Computed values

A configurationally random alloy of Bi4Ge0.7Sn0.3Te7 in P-3m1, No. 164 was studied in r²SCAN+rVV10, where its atomic volume equals 33.8 Å³/atom.

Within DFT-r2SCAN, monoclinic BiNdBa2O6 (100) in C2/m, No. 12 (O termination above 2 Ba, from the bulk band edges) (remark: 4f levels left out) is found to have an EA of 1.92 eV.

tetragonal Mg2BaP2 (101) in I4/mmm, No. 139 (P termination above Mg, from the bulk band edges) was studied in DFT-HSE06, where its ionization potential (IP) equals 5.22 eV.

Within DFT-HSE06, As on Li's site in KLi2AsSe4 in I-42m (remark: further charges may be stable) is found to have a (+2/+1) level relative to the valence band maximum of 0.86 eV, a (+2/+1) level's depth below the conduction band minimum of 0.93 eV, a (+1/0) level relative to the valence band maximum of 1.16 eV and a (+1/0) level's depth below the conduction band minimum of 0.63 eV.